Simulation summary

We ran AM05 on Sb_Ti in FeB-type TiSi in Pnma (1 out of 16) (remark: doubtful: it includes the strain energy of another functional's geometry) and found that its substitutional energy is 4.9 eV.

When a neutral Ca vacancy in CaP2N4 in Cc (28-atom cell, from the pure elements) is calculated with PBEsol, the ΔEf is 7.5 eV.

We ran MGGAC on a neutral S vacancy (site 6 of 8) in HfTi2SnS8 in P3m1 (36-atom cell) (remark: doubtful: the moment doesn't fit the electron count, so bands are partly filled on this k-mesh) and found that its total spin moment per cell is 1.737 μ_B and its maximum local spin moment is 0.581 μ_B.

When Cl_S (site 3 of 3) in a sheet of Zr4S7Se (1 out of 21) is calculated with HSE06, the calculated largest energy gap near the Fermi level is 1.788 eV and the calculated HOMO-LUMO gap is 0.000 eV.

We ran PBEsol on V_Nb (q = 0) in a sheet of PtNb2S6 (calculated in a cell of 27 atoms) and found that its workfunction is 5.1 eV.

When Al8P5Bi2As in Pm is calculated with PBEsol+D3(BJ) (remark: doubtful: it includes the strain energy of another functional's geometry), the energy of mixing ΔE_mix (reference states: Al8P5As3 and Al8P5Bi3, both in space group Pm) is 9.770 meV atom⁻¹.

When Sn_i (q = 0) in Hf2TaSn2Se10 in C2/m (calculated in a cell of 45 atoms) is calculated with rVV10 (remark: doubtful: the cells may differ in a second way, such as a distortion that only some of them made, so their differences needn't come from the stated change), the electronic DOS in a window of about ±0.4 eV centered on the Fermi energy is 0.240 states/eV per atom.

We ran TM on the (010) surface of Ag2CdSiS3Te in Cm (11.8 Å film) and found that its electron affinity χ is 4.2 eV.